Co(TMEDA)Cl₂* conversion to Co(TMEDA)Cl* by reaction with AlH(CH₃)₂* (by-product AlH(CH₃)₂Cl*) on the Al/Co-terminated CoAl(110) slab, tmeda: tetramethylethylenediamine; harmonic transition-state theory on r2SCAN+rVV10//rev-vdW-DF2 (remark: the same calculation in rev-vdW-DF2 missed its lab check on barriers; the energy of spin polarization is rev-vdW-DF2's; may be too high, as its change with spin is borrowed; only an estimate, as no saddle converged; the slab's lower magnetic state isn't used; further bonds break past the saddle); log₁₀(k1/s⁻¹), forward step, per site with θ = 1 for each adsorbed reactant, T = 200 °C 9.1; log₁₀(k1/s⁻¹), forward step, per site with θ = 1 for each adsorbed reactant, T = 300 °C 9.3; log₁₀(k1/s⁻¹), forward step, per site with θ = 1 for each adsorbed reactant, T = 400 °C 9.5; lg(k_rev/s⁻¹) at 300 °C, site-normalised, unit coverages 4.8
gas-phase ion-pair formation e⁻ + WEtF5 → WF5⁻ + C2H5⁺ + e⁻; ωB97M-V//ωB97X-D3(BJ) (remark: not checked against measurements); reaction threshold energy from thermochemistry at 0 K 7.49 eV
bare TiN(100), reaction [C4H10O3P]* + Mo(cht)(CO)3 → [C4H10O3P]Mo(cht)(CO)2* + CO (Mo(cht)(CO)3 = tricarbonyl(cycloheptatriene)molybdenum) at a full inhibitor layer of butylphosphonic acid (bound by BuPO3H2 → PC4H10O3* + ½ H2; 5.6 per nm²), less one molecule per cell,, 1.78 nm² cell, gas at 10 Pa; transition-state theory on optB88-vdW//r2SCAN+rVV10 (remark: not checked against measurements; a higher saddle may lie on the way; a spectator ligand has slipped on or left its metal; its electronic state is in doubt; with estimated vibrations); log10 of the net turnover frequency in s⁻¹ at 150 °C, neglecting competing reactions -36.3; log10 of the net turnover frequency in s⁻¹ at 250 °C, neglecting competing reactions -30.0; log10 of the net turnover frequency in s⁻¹ at 350 °C, neglecting competing reactions -25.7
wurtzite ZnO (P6₃mc), complex formed by a Li-for-Zn substitution and the H interstitial, charge 0, C3v symmetry, atom: the defect's H, with 1 O as neighbours; r²SCAN; H···A distance (A = nearest acceptor faced by O–H, here O) 2.59 Å; oxygen–oxygen distance from the donor to the closest acceptor that its O–H bond points towards 3.34 Å; donor–hydrogen–acceptor angle for O–H and the nearest acceptor it faces (O) 135 °
gaseous BH3(OH2), name: aquatrihydridoboron; ωB97M-V//ωB97X-D3(BJ); H 1s weight in the hole orbital created by vertical ionization 53 %; B 2p weight in the hole orbital created by vertical ionization 34 %; O 2p weight in the hole orbital created by vertical ionization 7 %; fraction of the vertically ionized orbital outside the occupied free-atom shells 6 %; rms radius of the orbital vacated by ionization without geometry relaxation 1.4 Å
the aqueous equilibrium [MoO2F2(H2O)2] ⇌ [MoO2F2(OH)]⁻ + H2O + H⁺; ωB97M-V/C-PCM//B3LYP-D4 with no outer waters and a literature proton hydration energy (remark: the same calculation in ωB97M-V/SMD missed its lab check); −log₁₀ Ka (T = 25 °C) -0.2
hydroxylated anatase TiO₂(001), OH_t density = 4.7 nm⁻² (t = terminal), reaction O-H* + AlMe3 → O-AlMe2* + CH4 (first ligand exchange), 1.28 nm² supercell; r2SCAN+rVV10; Bader atomic charge Q(H) of the reacting atom in the transition-state structure 0.53 e; Bader atomic charge Q(Al) of the reacting atom in the transition-state structure 2.43 e; Bader atomic charge Q(C) of the reacting atom in the transition-state structure -0.69 e
dual cation-doped m-ZrO₂ (P21/c) with Al on 6.25% and Gd on 6.25% of cation sites and charge-compensating vacancies on 3.12% of O sites, no applied stress, one SQS realization with cell contents Zr₂₈Al₂Gd₂O₆₂; GGA-PBEsol (remark: not checked against measurements; a more distorted form of the stress-free polar phase is lower); energy relative to the polar orthorhombic Pca2_1 phase -49.8 meV per formula unit
antipolar orthorhombic (Pbca) Hf0.5Zr0.5O2 with La on 6.25% of the cation sites, Y on 6.25% of the cation sites and compensating vacancies on 3.12% of the O sites, stress-free, one quasi-random Hf14Zr14La2Y2O62 cell; GGA-PBEsol (remark: not checked against measurements); energy relative to the polar orthorhombic Pca2_1 phase 0.8 meV per formula unit
alpha-cristobalite SiO₂ (101) surface, single silanol coverage 4.9 /nm², reaction O-H* + SiMe3(NMe2) + NH3 → O-SiMe3* + HNMe2 + NH3 (first ligand exchange), 1.63 nm² supercell; ωB97M-V//r2SCAN+rVV10 with a CCSD(T) cluster correction (remark: r2SCAN+rVV10 missed its lab check on barriers; the saddle covers only part of the step); surface reaction barrier from the adsorbed reactant, E_act 0.79 eV; ΔETS with reactants at infinite separation as reference -0.75 eV; reverse barrier height with respect to the products in their adsorbed state 1.37 eV; overall barrier height, largest energy difference between any state and a later, higher one, counting desorption 1.19 eV
free-standing GaTe monolayer with C at the Te site; r2SCAN+rVV10 (remark: a lower bound, as the guest's own compounds aren't counted; not checked against measurements); charge-neutral formation energy, Ga-rich limit, C from graphite 3.22 eV; charge-neutral formation energy, Te-rich limit, C from graphite 3.94 eV
loss of Cl⁻ from gaseous MoF₃Cl₃⁻ to give MoF₃Cl₂; ωB97M-V//ωB97X-D3(BJ) (remark: not checked against measurements); dissociation energy at 0 K 2.77 eV
reduced-density amorphous InGaZnO₄ (ρ = 5.24 g cm⁻³), In atom (neighbours O at 2.04, 2.09, 2.10, 2.11 and 2.26 Å; nearest metal Zn at 2.85 Å; 6.44 Å from the defect) at an O vacancy holding one H (charge 0; as H on metal; the missing O was bonded to 2 Ga and 2 Zn; nearest metals Ga at 1.7 Å, Zn at 2.5 Å, Ga at 2.9 Å, In at 3.3 Å and Zn at 3.5 Å); r²SCAN (remark: a learned potential made the glass; this form is never the stable one in HSE06); atomic s spin population ρs in the PAW sphere 0.002 electrons; p contribution to the atom's net spin in its projector augmented-wave (PAW) sphere 0.002 electrons; l = 2 spin population in the atom's PAW augmentation sphere 0.001 electrons
GeO₂ (amorphous), reaction Ge-O + H2O → Ge-OH + H-O of one molecule with one Ge-O bond, single typical site: bond length 1.75 Å, Ge under attack with 4 O neighbors, departing O with 2 Ge neighbors and a bond angle of 122°; r2SCAN on r2SCAN+rVV10 geometries (remark: barely checked against measurements; a learned potential made the glass; other bonds change too; probably about 0.2 eV too low, to judge by coupled cluster on molecules; includes the molecule's move from another atom, where it may react more easily; the attacked bond doesn't fully break); activation barrier ΔE‡ referenced to the molecule's most stable precursor state at the bond 1.37 eV
amorphous In-Ga-Zn-O (In:Ga:Zn = 1:1:4), O atom (bonded to 1 In and 3 Zn; 3.12 Å from the defect) at an O vacancy holding one H (charge -1; as H on metal; the missing O was bonded to 1 Ga and 2 Zn; nearest metals Zn at 1.6 Å, Zn at 1.7 Å, Zn at 2.1 Å, Zn at 2.2 Å and Zn at 3.3 Å); HSE06 on r2SCAN geometries (remark: such values missed their lab check; a learned potential made the glass; it may ionize in a larger cell; metals trap two of the electrons, and in HSE06 such forms are almost never as stable as charge +1; includes a lasting rearrangement of the glass); oxygen-17 quadrupolar coupling C_Q -2.79 MHz
Mg-doped rutile TiO₂ with 1 Mg replacing Ti and 1 O vacancy per 8 formula units, (001) film, biaxial strain ε = -2%, minimum-energy configuration among those sampled, Cm space group; LDA (remark: not checked against measurements); calculated VBM–CBM gap 2.19 eV